DFT results

We ran r2SCAN meta-GGA on ZnMn$_{4}$O$_{8}$ (R$\bar{3}$m) and found that its energy of formation is -1.90 eV per atom.

We ran r²SCAN+rVV10 on KMgSb (P4/nmm) and found that its energy of formation is -0.74 eV per atom.

We ran r²SCAN+rVV10 on SnAsSe4 (C2/m) and found that its energy of formation is -0.20 eV per atom.

We ran r²SCAN+rVV10 on a random alloy of Sc$_{2}$Te$_{2.688}$S$_{0.312}$ (Fddd) and found that its energy of formation is -1.50 eV per atom.

We ran r2SCAN meta-GGA on NpB$_{2}$C (R$\bar{3}$m) and found that its energy of formation is -0.51 eV per atom.

We ran r²SCAN+rVV10 on AgSbS$_{3}$ (R$\bar{3}$) and found that its energy of formation is -0.18 eV per atom.

When a random alloy of (Mg$_{0.881}$Pd$_{0.119}$)$_{2}$Si (Fm$\bar{3}$m) is calculated with r2SCAN meta-GGA, the energy of formation is -0.19 eV per atom.

When a random alloy of Zr$_{0.875}$Ru$_{0.125}$O$_{2}$ (P2$_{1}$/c) is calculated with r2SCAN meta-GGA, the energy of formation is -3.37 eV per atom.

We ran r2SCAN meta-GGA on Ca$_{3}$GeN$_{3}$ (R$\bar{3}$) and found that its energy of formation is -0.99 eV per atom.

We ran r2SCAN meta-GGA on a random alloy of SrGa3.6Al0.4O7 (C2/c) and found that its energy of formation is -2.40 eV per atom.

When a random alloy of Cu$_{2}$Cd$_{0.25}$Mn$_{0.75}$SiS$_{4}$ (Pmn2$_{1}$) is calculated with r2SCAN meta-GGA, the energy of formation is -0.69 eV per atom.

When CoSc$_{7}$Br$_{12}$ (R$\bar{3}$) is calculated with r²SCAN+rVV10, the energy of formation is -1.69 eV per atom.